IrCo2Ga3 (#123), pressurized to 6 GPa by PET-OMat-S (machine-learned potential) => average volume per atom 12.4 Å³/atom
Li2MnCoP2 (#115), (001) biaxial strain, ε = +1% by PBE => average volume per atom 13.6 Å³/atom
CoAl6 (#139) by PET-OMat-S (machine-learned potential) => average volume per atom 15.1 Å³/atom
InAl3O6 (#148) by MACE-MPA-0 (machine-learned potential) => average volume per atom 9.8 Å³/atom